DFT results

r²SCAN predicts that Ge$_{2}$OF$_{5}$ (C2/m) has a mean Bader atomic volume of germanium of 7.7 Å3, a mean Bader atomic volume of oxygen of 11.7 Å3 and a mean Bader atomic volume of fluorine of 12.8 Å3.

r²SCAN gives Ni$_{2}$SbTe (Pbcm) a mean Bader atomic volume of nickel of 12.5 Å3, a mean Bader atomic volume of antimony of 21.9 Å3 and a mean Bader atomic volume of tellurium of 23.9 Å3.

r²SCAN gives NbRb$_{3}$F$_{8}$ (P6$_{3}$mc) a mean Bader atomic volume of rubidium of 25.0 Å3, a mean Bader atomic volume of niobium of 8.5 Å3 and a mean Bader atomic volume of fluorine of 15.4 Å3.

r2SCAN+rVV10 gives La3Bi2Se (Immm) a mean Bader atomic volume of lanthanum of 24.8 Å3, a mean Bader atomic volume of bismuth of 45.5 Å3 and a mean Bader atomic volume of selenium of 36.4 Å3.

r2SCAN+U gives Fe$_{12}$O$_{13}$ (P1) a mean Bader atomic volume of iron of 8.9 Å3 and a mean Bader atomic volume of oxygen of 11.8 Å3.

r²SCAN gives ScNiSn3 (Cmmm) a mean Bader atomic volume of scandium of 14.2 Å3, a mean Bader atomic volume of nickel of 16.5 Å3 and a mean Bader atomic volume of tin of 26.7 Å3.

r²SCAN predicts that Cr$_{2}$La$_{3}$C$_{6}$ (P6$_{3}$/m) has a mean Bader atomic volume of lanthanum of 21.1 Å3, a mean Bader atomic volume of chromium of 12.4 Å3 and a mean Bader atomic volume of carbon of 12.4 Å3.

r2SCAN+rVV10 gives Cs1 P2 S3 Se4 Y1 (C2, no. 5) a mean Bader atomic volume of cesium of 39.1 Å3, a mean Bader atomic volume of yttrium of 15.2 Å3, a mean Bader atomic volume of phosphorus of 12.8 Å3, a mean Bader atomic volume of selenium of 35.8 Å3 and a mean Bader atomic volume of sulfur of 30.8 Å3.

r²SCAN gives Cu$_{4}$ULuSi$_{4}$ (P4/mmm) a mean Bader atomic volume of lutetium of 14.4 Å3, a mean Bader atomic volume of uranium of 20.2 Å3, a mean Bader atomic volume of copper of 13.5 Å3 and a mean Bader atomic volume of silicon of 16.4 Å3.

r²SCAN predicts that Ni3RhB2 (C2/m) has a mean Bader atomic volume of nickel of 10.3 Å3, a mean Bader atomic volume of rhodium of 15.3 Å3 and a mean Bader atomic volume of boron of 7.0 Å3.

r2SCAN+rVV10 gives Cs2NaTl3I6 (C2/m) a mean Bader atomic volume of cesium of 40.2 Å3, a mean Bader atomic volume of sodium of 11.4 Å3, a mean Bader atomic volume of thallium of 35.5 Å3 and a mean Bader atomic volume of iodine of 56.2 Å3.

r²SCAN gives AlCo$_{2}$Y$_{2}$ (Cmmm) a mean Bader atomic volume of yttrium of 16.3 Å3, a mean Bader atomic volume of cobalt of 19.7 Å3 and a mean Bader atomic volume of aluminum of 27.5 Å3.

r2SCAN+rVV10 gives Ba2CaPd3Sb4 (P-4m2) a mean Bader atomic volume of barium of 27.1 Å3, a mean Bader atomic volume of calcium of 14.2 Å3, a mean Bader atomic volume of palladium of 24.2 Å3 and a mean Bader atomic volume of antimony of 30.7 Å3.

r²SCAN gives Pt$_{2}$IrMg$_{3}$Y$_{3}$ (P$\bar{6}$2m) a mean Bader atomic volume of yttrium of 16.2 Å3, a mean Bader atomic volume of magnesium of 6.9 Å3, a mean Bader atomic volume of iridium of 44.1 Å3 and a mean Bader atomic volume of platinum of 38.0 Å3.

r²SCAN gives Ni$_{2}$Sc$_{2}$Y (P4/mbm) a mean Bader atomic volume of yttrium of 20.5 Å3, a mean Bader atomic volume of scandium of 12.8 Å3 and a mean Bader atomic volume of nickel of 24.8 Å3.

r²SCAN predicts that Y6NiPd (Pmc21) has a mean Bader atomic volume of yttrium of 24.6 Å3, a mean Bader atomic volume of nickel of 34.2 Å3 and a mean Bader atomic volume of palladium of 38.1 Å3.

r²SCAN predicts that Ba2Sn6Bi (P-3m1) has a mean Bader atomic volume of barium of 29.9 Å3, a mean Bader atomic volume of tin of 32.7 Å3 and a mean Bader atomic volume of bismuth of 35.7 Å3.

r²SCAN gives Ga$_{2}$FeSeS$_{3}$ (P1) a mean Bader atomic volume of iron of 13.7 Å3, a mean Bader atomic volume of gallium of 13.0 Å3, a mean Bader atomic volume of selenium of 30.7 Å3 and a mean Bader atomic volume of sulfur of 27.8 Å3.

r2SCAN+rVV10 predicts that N$_{2}$H$_{8}$ZnF$_{4}$ (P2$_{1}$/c) has a mean Bader atomic volume of nitrogen of 14.9 Å3, a mean Bader atomic volume of hydrogen of 2.3 Å3, a mean Bader atomic volume of zinc of 8.4 Å3 and a mean Bader atomic volume of fluorine of 14.0 Å3.

r2SCAN+rVV10 gives RuY$_{6}$Te$_{5}$ (C2/m) a mean Bader atomic volume of yttrium of 17.2 Å3, a mean Bader atomic volume of ruthenium of 37.3 Å3 and a mean Bader atomic volume of tellurium of 41.8 Å3.

r²SCAN predicts that Zn$_{3}$CuRu (Cmcm) has a mean Bader atomic volume of ruthenium of 17.0 Å3, a mean Bader atomic volume of copper of 12.3 Å3 and a mean Bader atomic volume of zinc of 12.1 Å3.

r²SCAN gives Sn$_{8}$In$_{3}$Sr$_{3}$ (Immm) a mean Bader atomic volume of strontium of 22.1 Å3, a mean Bader atomic volume of indium of 28.5 Å3 and a mean Bader atomic volume of tin of 33.8 Å3.

r²SCAN gives elpasolite EuKCs$_{2}$F$_{6}$ a mean Bader atomic volume of cesium of 37.6 Å3, a mean Bader atomic volume of potassium of 18.1 Å3, a mean Bader atomic volume of europium of 14.8 Å3 and a mean Bader atomic volume of fluorine of 18.0 Å3.

r2SCAN+U predicts that Co$_{2}$YBa$_{2}$F$_{11}$ (P3$_{2}$) has a mean Bader atomic volume of barium of 23.5 Å3, a mean Bader atomic volume of yttrium of 12.2 Å3, a mean Bader atomic volume of cobalt of 9.7 Å3 and a mean Bader atomic volume of fluorine of 14.0 Å3.